Crystal; Space group; Theory; Remark; Highest optical phonon frequency at Γ [1/cm]
Sr2MgCl6; C2/m; rev-vdW-DF2; without LO-TO splitting; 399
nickel sulfide Ni5S; C2/m; DFT-r2SCAN; without LO-TO splitting; 393
Ni-Cu-Al compound Ni2Cu4Al; R3m; DFT-PBEsol; without LO-TO splitting; 356
lithium aluminum sulfide LiAlS2; I-42d; PET-OMat-S (machine-learned potential); without LO-TO splitting; 426
Ba-Zn-Cd compound BaZnCd6; P4/mmm; DFT-PBEsol; without LO-TO splitting; 160
C3Hf2OZr2; R-3m; DFT-HSE06; without LO-TO splitting; 668
titanium tantalum cobalt germanide Ti3TaCo4Ge4; Pmm2; MACE-MPA-0 (machine-learned potential); without LO-TO splitting; 293
ruthenium cobalt lead oxide RuCoPbO6; P312; PET-OMat-S (machine-learned potential); without LO-TO splitting; 627
Nb-Ta-Mo compound Nb3Ta2Mo4; P-3m1; MACE-MPA-0 (machine-learned potential); without LO-TO splitting; 229
Co3Ga2Al2; R-3m; PET-OMat-S (machine-learned potential); without LO-TO splitting; 355
lithium scandium rhodium antimonide LiScRhSb; F-43m; AM05; without LO-TO splitting; 385
Pd-Cu compound Pd7Cu; I4/mmm; GFN1-xTB (tight binding); without LO-TO splitting; 188
ruthenium iron phosphide RuFeP2; P21/m; PET-OMat-S (machine-learned potential); without LO-TO splitting; 426
In-Cu-Sn compound InCuSn8; C222; PET-OMat-S (machine-learned potential); without LO-TO splitting; 142
Cr-Fe-Ni compound CrFe2Ni5; I4/mmm; SevenNet-0 (machine-learned potential); without LO-TO splitting; 289
rubidium copper selenide RbCuSe; P63/mmc; PET-MAD-S 1.6 (machine-learned potential); without LO-TO splitting; 182